Calculated properties

At the r²SCAN+rVV10 level, Fm-3m Cu(100) on P21 HfZrO4(001) [ferroelectric hafnia (100)] shows a shortest distance across the interface of 2.03 Å and a potential step due to the interface dipole of 0.202 eV.
At the r²SCAN+rVV10 level, CdTe (110) (F-43m) covered by MnPt (110) (P4/mmm) shows a shortest distance across the interface of 2.66 Å and a potential step due to the interface dipole of 0.411 eV.
At the r²SCAN+rVV10 level, AgSbF6 (100) (Ia-3) covered by ThGe (100) (Fm-3m) shows a shortest distance across the interface of 2.43 Å and a potential step due to the interface dipole of -1.26 eV.
At the r²SCAN+rVV10 level, YAlO3 (001) (Pnma) covered by FePd (100) (P4/mmm) shows a shortest distance across the interface of 1.99 Å and a potential step due to the interface dipole of 0.0189 eV.
According to r²SCAN+rVV10, FeP2 (101) (Pnnm) covered by SrRuO3 (010) (Pnma) has a shortest distance across the interface of 1.68 Å and a potential step due to the interface dipole of 0.184 eV.
At the r²SCAN+rVV10 level, KTaO3 (100) (Pm-3m) covered by Pt (100) (Fm-3m) shows a shortest distance across the interface of 2.07 Å and a potential step due to the interface dipole of 3.38 eV.
At the r²SCAN+rVV10 level, AgGaS2 (101) (I-42d) covered by Hf3Al3C5 (0001) (P63/mmc) shows a shortest distance across the interface of 2.24 Å and a potential step due to the interface dipole of -1.36 eV.
At the r²SCAN+rVV10 level, SiO2 (101) (I-42d) covered by Ni3Ge (111) (Pm-3m) shows a shortest distance across the interface of 1.92 Å.
At the r²SCAN+rVV10 level, Fd-3m Bi2Ru2O7(100) on P4/nmm CaHCl(001) shows a shortest distance across the interface of 2.47 Å and a potential step due to the interface dipole of -0.187 eV.
According to r²SCAN+rVV10, CuAlTe2 (001) (I-42d) covered by BaZnO2 (01-12) (P3121) has a shortest distance across the interface of 1.70 Å.
According to r²SCAN+rVV10, GeO2 (10-10) (P3121) covered by CuAlO2 (11-20) (P63/mmc) has a shortest distance across the interface of 1.78 Å and a potential step due to the interface dipole of -2.68 eV.
At the r²SCAN+rVV10 level, Pm-3m Sc3InN(100) on I4/mmm Ba2HfS4(001) shows a shortest distance across the interface of 2.60 Å and a potential step due to the interface dipole of 1.27 eV.
According to r²SCAN+rVV10, MgTe2O5 (110) (Pbcn) covered by Pt (100) (Fm-3m) has a shortest distance across the interface of 2.08 Å and a potential step due to the interface dipole of -0.0187 eV.
According to r²SCAN+rVV10, LiC (101) (Immm) covered by Ti2AlC (0001) (P63/mmc), coincidence cell 2 has a shortest distance across the interface of 2.05 Å and a potential step due to the interface dipole of 2.83 eV.
At the r²SCAN+rVV10 level, Fm-3m Al(100) on I-42d CuGaTe2(103), fit 3 shows a shortest distance across the interface of 2.47 Å and a potential step due to the interface dipole of -0.194 eV.
At the r²SCAN+rVV10 level, TaAs (001) (I41md) covered by MoO2 (100) (P21/c) shows a shortest distance across the interface of 1.99 Å and a Φ(MoO2) − Φ(TaAs) of 0.0998 eV.
According to r²SCAN+rVV10, PtAs2 (110) (Pa-3) covered by Cu (110) (Fm-3m) has a shortest distance across the interface of 2.35 Å and a potential step due to the interface dipole of -0.422 eV.
At the r²SCAN+rVV10 level, Ba3In2O6 (001) (I4/mmm) covered by YPt3 (100) (Pm-3m) shows a shortest distance across the interface of 2.15 Å and a potential step due to the interface dipole of 1.31 eV.
According to r²SCAN+rVV10, Fm-3m Al(111) on I4/mcm KInTe2(110), fit 2 has a shortest distance across the interface of 3.26 Å and a potential step due to the interface dipole of 1.24 eV.
At the r²SCAN+rVV10 level, TiP2S6 (110) (Fdd2) covered by TiN (100) (Fm-3m) shows a shortest distance across the interface of 2.50 Å and a potential step due to the interface dipole of -2.31 eV.
According to r²SCAN+rVV10, GaAs (100) (F-43m) covered by Co (100) (Fm-3m) has a shortest distance across the interface of 2.31 Å and a potential step due to the interface dipole of -1.31 eV.
According to r²SCAN+rVV10, CaPtO3 (110) (Cmcm) covered by HfSiS (001) (P4/nmm) has a shortest distance across the interface of 1.94 Å and a potential step due to the interface dipole of -0.478 eV.
At the r²SCAN+rVV10 level, SnO2 (100) (P42/mnm) covered by Nb (110) (Im-3m) shows a shortest distance across the interface of 1.98 Å and a potential step due to the interface dipole of -1.23 eV.
According to r²SCAN+rVV10, P21/m NbSe3(001) on F-43m ZnSe(110) has a shortest distance across the interface of 2.52 Å and a potential step due to the interface dipole of -0.395 eV.
According to r²SCAN+rVV10, CdAs2 (100) (I4122) covered by Pd (111) (Fm-3m), coincidence cell 2 has a shortest distance across the interface of 2.32 Å and a potential step due to the interface dipole of 1.72 eV.
According to r²SCAN+rVV10, AcOBr (001) (P4/nmm) covered by PrB6 (111) (Pm-3m) has a shortest distance across the interface of 3.05 Å and a potential step due to the interface dipole of 0.393 eV.
At the r²SCAN+rVV10 level, Y2Ge2O7 (001) (P43212) covered by Au (100) (Fm-3m) shows a shortest distance across the interface of 2.27 Å.
At the r²SCAN+rVV10 level, Ba3GeO (010) (Pnma) covered by Rh (100) (Fm-3m) shows a shortest distance across the interface of 2.14 Å and a potential step due to the interface dipole of 2.77 eV.
According to r²SCAN+rVV10, ZnGeP2 (101) (I-42d) covered by TiSe2 (0001) (P-3m1) has a shortest distance across the interface of 2.31 Å and a potential step due to the interface dipole of 0.681 eV.
At the r²SCAN+rVV10 level, LaAlO3 (110) (Pm-3m) covered by Pt (110) (Fm-3m) shows a shortest distance across the interface of 1.98 Å and a potential step due to the interface dipole of 0.891 eV.
According to r²SCAN+rVV10, SiO2 (10-10) (P3221) covered by Ba4Sb2O (101) (I4/mmm) has a shortest distance across the interface of 1.61 Å.
According to r²SCAN+rVV10, R3m NiS(02-21) on Pm-3m Ca3SnO(110) has a shortest distance across the interface of 2.70 Å and a potential step due to the interface dipole of 3.02 eV.